With rev-vdW-DF2, we obtain for the band of the bend of OH bonded to Si (the 3rd highest in wavenumber of 3 such; one mode per cell) at the reacting site before the step Ge-O-H* + Hf(NMe2)4 → Ge-O-Hf(NMe2)3* + HNMe2 (earlier: GeCl4 binds at O-H and loses Cl as HCl, then H2O replaces the grafted group's Cl with OH, releasing HCl (three times)) on α-cristobalite SiO2(101) surface with 4.9 single silanol groups per nm² (1.6 nm² surface cell) (remark: such values missed their lab check in r2SCAN+rVV10) a harmonic vibrational frequency of 945 cm-1.